{"compound": "C12H10N10Zn", "space_group": "P-1", "method": "r2SCAN+rVV10 shifted to the HSE06 gap", "refractive index in the long-wavelength limit": 1.82, "ion-clamped dielectric constant": 3.32, "refractive index at 589 nm": 1.87, "zero-frequency electronic birefringence Δn(0)": 0.395, "birefringence at 589 nm": 0.435, "Vd": 23}
{"compound": "Cs2CoSiO4", "space_group": "Cmc21", "method": "r2SCAN+U shifted to the HSE06 gap", "refractive index in the long-wavelength limit": 1.71, "ion-clamped dielectric constant": 2.93, "refractive index at 589 nm": 1.74, "zero-frequency electronic birefringence Δn(0)": 0.010, "birefringence at 589 nm": 0.012, "Vd": 44}
{"compound": "rhombohedral LaCr3B4O12", "space_group": "R32, #155", "method": "r2SCAN+U shifted to the HSE06 gap", "refractive index in the long-wavelength limit": 1.90, "ion-clamped dielectric constant": 3.59, "refractive index at 589 nm": 1.93, "zero-frequency electronic birefringence Δn(0)": 0.079, "birefringence at 589 nm": 0.085, "Vd": 41}
{"compound": "monoclinic TaTiAcO6", "space_group": "C2, #5", "method": "r2SCAN shifted to the HSE06 gap", "refractive index in the long-wavelength limit": 2.04, "ion-clamped dielectric constant": 4.18, "refractive index at 589 nm": 2.09, "zero-frequency electronic birefringence Δn(0)": 0.078, "birefringence at 589 nm": 0.085, "Vd": 34}
{"compound": "monoclinic PaCsBr4", "space_group": "C2/m, #12", "method": "r2SCAN+rVV10 shifted to the HSE06 gap", "refractive index in the long-wavelength limit": 1.91, "ion-clamped dielectric constant": 3.65, "refractive index at 589 nm": 2.00, "zero-frequency electronic birefringence Δn(0)": 0.188, "birefringence at 589 nm": 0.017, "direct absorption edge (α = 1 μm⁻¹) [eV]": 1.79}
{"compound": "monoclinic Ca3Ni3As4O16", "space_group": "P21/c, #14", "method": "r2SCAN+U shifted to the HSE06 gap", "refractive index in the long-wavelength limit": 1.76, "ion-clamped dielectric constant": 3.09, "refractive index at 589 nm": 1.78, "zero-frequency electronic birefringence Δn(0)": 0.030, "birefringence at 589 nm": 0.031, "Vd": 44}
{"compound": "tetragonal Mn2CaP2", "space_group": "I4/mmm, #139", "method": "r2SCAN shifted to the HSE06 gap", "refractive index in the long-wavelength limit": 3.74, "ion-clamped dielectric constant": 14.0, "refractive index at 589 nm": 3.92, "zero-frequency electronic birefringence Δn(0)": 0.155, "birefringence at 589 nm": 0.160, "direct absorption edge (α = 1 μm⁻¹) [eV]": 1.23}
{"compound": "triclinic ZrS2Br2", "space_group": "P-1, #2", "method": "r2SCAN+rVV10 shifted to the HSE06 gap", "refractive index in the long-wavelength limit": 2.30, "ion-clamped dielectric constant": 5.27, "refractive index at 589 nm": 2.44, "zero-frequency electronic birefringence Δn(0)": 0.080, "birefringence at 589 nm": 0.110, "direct absorption edge (α = 1 μm⁻¹) [eV]": 2.36}
{"compound": "triclinic C18H15Cl3PSb", "space_group": "P-1, #2", "method": "r2SCAN+rVV10 shifted to the HSE06 gap", "refractive index in the long-wavelength limit": 1.92, "ion-clamped dielectric constant": 3.68, "refractive index at 589 nm": 1.99, "zero-frequency electronic birefringence Δn(0)": 0.078, "birefringence at 589 nm": 0.086, "Vd": 16}
{"compound": "monoclinic TaSrON2", "space_group": "C2/m, #12", "method": "r2SCAN shifted to the HSE06 gap", "refractive index in the long-wavelength limit": 2.37, "ion-clamped dielectric constant": 5.60, "refractive index at 589 nm": 2.54, "zero-frequency electronic birefringence Δn(0)": 0.639, "birefringence at 589 nm": 0.872, "Vd": 9.3}
{"compound": "NaFe(SO4)F·2H2O", "space_group": "P21/m", "method": "r2SCAN+U shifted to the HSE06 gap", "refractive index in the long-wavelength limit": 1.56, "ion-clamped dielectric constant": 2.42, "refractive index at 589 nm": 1.57, "zero-frequency electronic birefringence Δn(0)": 0.015, "birefringence at 589 nm": 0.016, "Vd": 70}
{"compound": "orthorhombic Ag2BaSiO4", "space_group": "I222, #23", "method": "r2SCAN shifted to the HSE06 gap", "refractive index in the long-wavelength limit": 1.95, "ion-clamped dielectric constant": 3.81, "refractive index at 589 nm": 2.00, "zero-frequency electronic birefringence Δn(0)": 0.022, "birefringence at 589 nm": 0.024, "direct absorption edge (α = 1 μm⁻¹) [eV]": 3.53}
{"compound": "Rb2LiAsS4", "space_group": "Fddd", "method": "r2SCAN+rVV10 shifted to the HSE06 gap", "refractive index in the long-wavelength limit": 1.95, "ion-clamped dielectric constant": 3.80, "refractive index at 589 nm": 2.01, "zero-frequency electronic birefringence Δn(0)": 0.026, "birefringence at 589 nm": 0.029, "Vd": 19}
{"compound": "C5H11NO", "space_group": "Fdd2", "method": "r2SCAN+rVV10 shifted to the HSE06 gap", "refractive index in the long-wavelength limit": 1.58, "ion-clamped dielectric constant": 2.49, "refractive index at 589 nm": 1.59, "zero-frequency electronic birefringence Δn(0)": 0.009, "birefringence at 589 nm": 0.009, "Vd": 64}
{"compound": "V9O22", "space_group": "P21", "method": "r2SCAN+U shifted to the HSE06 gap", "refractive index in the long-wavelength limit": 2.37, "ion-clamped dielectric constant": 5.64, "refractive index at 589 nm": 2.38, "zero-frequency electronic birefringence Δn(0)": 0.177, "birefringence at 589 nm": 0.280, "direct absorption edge (α = 1 μm⁻¹) [eV]": 1.96}
{"compound": "tetragonal LiNa3Te2", "space_group": "P-4m2, #115", "method": "r2SCAN+rVV10 shifted to the HSE06 gap", "refractive index in the long-wavelength limit": 2.06, "ion-clamped dielectric constant": 4.26, "refractive index at 589 nm": 2.19, "zero-frequency electronic birefringence Δn(0)": 0.000, "birefringence at 589 nm": 0.000, "Vd": 11}
{"compound": "triclinic HgAsF6Br", "space_group": "P1, #1", "method": "r2SCAN+rVV10 shifted to the HSE06 gap", "refractive index in the long-wavelength limit": 1.76, "ion-clamped dielectric constant": 3.10, "refractive index at 589 nm": 1.83, "zero-frequency electronic birefringence Δn(0)": 0.442, "birefringence at 589 nm": 0.555, "Vd": 14}
{"compound": "rhombohedral Pt3Sr2O8", "space_group": "R-3m, #166", "method": "r2SCAN shifted to the HSE06 gap", "refractive index in the long-wavelength limit": 2.20, "ion-clamped dielectric constant": 4.84, "refractive index at 589 nm": 2.28, "zero-frequency electronic birefringence Δn(0)": 0.249, "birefringence at 589 nm": 0.286, "direct absorption edge (α = 1 μm⁻¹) [eV]": 3.13}
{"compound": "orthorhombic Al2Sr3N4", "space_group": "Pnna, #52", "method": "r2SCAN shifted to the HSE06 gap", "refractive index in the long-wavelength limit": 2.19, "ion-clamped dielectric constant": 4.81, "refractive index at 589 nm": 2.28, "zero-frequency electronic birefringence Δn(0)": 0.014, "birefringence at 589 nm": 0.018, "Vd": 17}
{"compound": "monoclinic CeNaRbO3", "space_group": "P21/m, #11", "method": "r2SCAN shifted to the HSE06 gap", "refractive index in the long-wavelength limit": 1.81, "ion-clamped dielectric constant": 3.27, "refractive index at 589 nm": 1.85, "zero-frequency electronic birefringence Δn(0)": 0.136, "birefringence at 589 nm": 0.155, "Vd": 25}
{"compound": "monoclinic MnCl3", "space_group": "C2/c, #15", "method": "r2SCAN+U+rVV10 shifted to the HSE06 gap", "refractive index in the long-wavelength limit": 2.10, "ion-clamped dielectric constant": 4.42, "refractive index at 589 nm": 2.36, "zero-frequency electronic birefringence Δn(0)": 0.485, "birefringence at 589 nm": 0.763, "direct absorption edge (α = 1 μm⁻¹) [eV]": 2.23}
{"compound": "monoclinic MgPbCa2Br8", "space_group": "P2/m, #10", "method": "r2SCAN+rVV10 shifted to the HSE06 gap", "refractive index in the long-wavelength limit": 1.92, "ion-clamped dielectric constant": 3.67, "refractive index at 589 nm": 1.97, "zero-frequency electronic birefringence Δn(0)": 0.064, "birefringence at 589 nm": 0.071, "Vd": 23}
{"compound": "hexagonal YSF", "space_group": "P63/mmc, #194", "method": "r2SCAN shifted to the HSE06 gap", "refractive index in the long-wavelength limit": 2.08, "ion-clamped dielectric constant": 4.34, "refractive index at 589 nm": 2.16, "zero-frequency electronic birefringence Δn(0)": 0.074, "birefringence at 589 nm": 0.082, "Vd": 19}
{"compound": "monoclinic DyTbNBrCl2", "space_group": "C2/m, #12", "method": "r2SCAN+rVV10 shifted to the HSE06 gap", "refractive index in the long-wavelength limit": 2.05, "ion-clamped dielectric constant": 4.19, "refractive index at 589 nm": 2.10, "zero-frequency electronic birefringence Δn(0)": 0.053, "birefringence at 589 nm": 0.062, "Vd": 26}